DFT results

Formula & Symmetry & Method & Result \\
\hline
In2S3 & I41/amd & r²SCAN & In 5s orbital occupancy per atom 0.9; VBM-referenced center of mass of the occupied In 5s partial DOS -5.84 eV; In 5p orbital occupancy per atom 1.5; S 3p orbital occupancy per atom 4.7; VBM-referenced center of mass of the occupied S 3p partial DOS -2.09 eV \\
zirconium ditelluride (ZrTe$_2$) & P6$_3$mc & r2SCAN+rVV10 & nearest-neighbour Zr–Te distance 2.90 angstrom \\
FePS & P2/m & r²SCAN & P–P nearest-neighbor distance 2.18 angstrom; nearest-neighbour Fe–S distance 2.21 angstrom \\
AgMgMnCl6 & P-31c & r2SCAN+U & magnetic moment at the Ag site -0.19 μB; magnetic moment at the Mn site 4.17 μB; magnetic moment at the Cl site -0.04 μB \\
Mn$_7$Cr$_2$Sc$_3$ & C2 & r²SCAN & average QTAIM atomic volume of Sc 12.5 Å³; average QTAIM atomic volume of Cr 16.8 Å³; average QTAIM atomic volume of Mn 18.8 Å³ \\
Au$_3$AgLa$_2$Ge$_4$ & P$\bar{4}$m2 & r²SCAN & enthalpy of formation -0.61 eV atom⁻¹ \\
Ag$_4$Y$_5$La & P4/mmm & r²SCAN & nearest-neighbour Y–Ag distance 3.12 angstrom; La–La nearest-neighbor distance 3.62 angstrom \\
EuFe$_4$Cm$_3$O$_{12}$ & Pm & r2SCAN+U & hole effective mass along the b axis 4.5 mₑ; hole mass 12° off the bc-plane normal 6.9 mₑ; hole effective mass m$_h$* at 12° from [001] 7.9 mₑ \\